DFT results

r2SCAN+rVV10 run on C10H14N2O3 (space group P-1) finished: volume = 8.4 Å³/atom
r²SCAN run on NiCuIO6 (space group P42nm) finished: volume = 10.3 Å³/atom